fluorinated (001) surface of monoclinic HfO<sub>2</sub> with a bridging F coverage of 7.6 nm⁻², F atom (bonded to 2 Hf of the surface) of reacted F2 (split into 2 × F (on Hf)), coverage 0.95 per nm²; PBEsol ΔSCF on r2SCAN+rVV10 geometries (remark: not checked against measurements; one of several forms of this termination; the surface is metastable, as it has a lower form; other products may be lower); core-level F 1s binding-energy shift (relative to F bonded to F in gaseous F2) -5.77 eV